DFT results

Within DFT-HSE06, nitrogen substituting for oxygen in amorphous InGaZnO4 (O site, d(Ga–O) = 1.84, 1.88 Å and d(Zn–O) = 2.03 Å in the defect-free cell) (remark: a learned potential made the glass; not checked against measurements, and a related check on crystals missed; the RPA puts such levels lower in energy; one site in one model) is found to have a transition level below conduction band (+1/-1) of 0.90 eV.

Within DFT-r2SCAN, N on O's site in amorphous In-Ga-Zn oxide (In:Ga:Zn = 10:1:1) (at an O site originally bonded to In at 2.09 Å, In at 2.15 Å, In at 2.26 Å, In at 2.42 Å) (remark: a learned potential made the glass; not checked against measurements, and a related check on crystals missed; a single hole may be bound too weakly; one site in one model) is found to have a transition level below conduction band (0/-1) of 0.43 eV and a transition level above valence band (0/-1) of 0.59 eV.

Within HISS, a peroxide-type STH defect (q = +2) in a-InGaZnO (In/Ga/Zn = 2/3/1) (on atoms within a few angstroms of one oxygen site at the valence band top, originally bonded to zinc at 1.90 and 1.92 Å and indium at 2.07 Å) (remark: a learned potential made the glass; not checked against measurements, and a related check on crystals missed; one site in one model) is found to have a transition level below conduction band (+2/0) of 2.14 eV and a transition level above valence band (+2/0) of 1.34 eV.

nitrogen incorporated in place of oxygen in an amorphous oxide of In, Ga and Zn in the atomic ratio 2:1:2 (on the oxygen site formerly bound to gallium at 1.94 Å, zinc at 1.98 and 1.99 Å and indium at 2.22 Å) was studied in DFT-HSE06 (remark: a learned potential made the glass; not checked against measurements, and a related check on crystals missed; the RPA puts such levels lower in energy; one site in one model; includes a lasting rearrangement of the glass), where its transition level below conduction band (+1/-1) equals 0.70 eV.